First-principles data

Within RPBE-D3//r²SCAN+rVV10, iPrOH adsorbed on amorphous SiO2 with 4.1 Si-CH3 per nm² (molecular adsorption, coverage 0.69 nm⁻²) (remark: not checked against measurements; one small patch, and a learned potential made the glass) is found to have an energy of adsorption, negative when adsorption is favorable of -0.54 eV. Within ωB97M-V//r²SCAN+rVV10, SO2 on the 2×1 Si(100) surface, each dimer half OH- and half H-terminated, with the OH ends all on one side of the row (molecular adsorption, coverage 0.85 nm⁻²) (remark: not checked against measurements; at best metastable, as a reacted form is lower in r2SCAN+rVV10) is found to have an energy of adsorption, negative when adsorption is favorable of -0.53 eV. Within RPA+rSE@PBEsol//r²SCAN+rVV10, HfCl4 adsorbed on hydroxylated α-Al2O3(0001), with 15.3 bridging OH per nm² (coverage 0.73 per nm², intact) (remark: not checked against measurements) is found to have an energy of adsorption, negative when adsorption is favorable of -2.64 eV. atomic Cl adsorbed on hydroxylated monoclinic HfO2(-111), with 2.3 terminal OH, 2.3 bridging OH and 2.3 H2O per nm² (coverage 0.76 per nm²) was studied in ωB97M-V//r²SCAN+rVV10 (remark: not checked against measurements), where its energy of adsorption, negative when adsorption is favorable equals -0.94 eV and its adsorption energy with respect to 1/2 Cl2(g) equals 0.31 eV.